DFT results

MgAg2 [Fd-3m] by vdW-DF -> formation energy -0.06 eV per atom
BiSc2GaN4 [C2/m] by PET-OMAD-S (machine-learned potential) -> formation energy -0.76 eV per atom
La3Os4Fe4B6 [Fmm2] by SevenNet-0 (machine-learned potential) -> formation energy -0.40 eV per atom
W3AlC2 [P63/mmc] by r²SCAN+rVV10 (remark: doubtful: it includes the strain energy of another functional's geometry) -> formation energy 0.15 eV per atom
Ta8C3N5 [Pmm2], ordered Pmm2 structure with 46% unlike-atom pairs by DFT-PBE -> formation energy -0.80 eV per atom
ZnSn3 [P63/mmc] by DFT-PBEsol -> formation energy 0.09 eV per atom
ordered Mg0.2Zn0.8S [R3m] by SevenNet-l3i5 (machine-learned potential) -> formation energy -0.93 eV per atom
ScNbCS [R3m] by DFT-PBEsol -> formation energy -1.15 eV per atom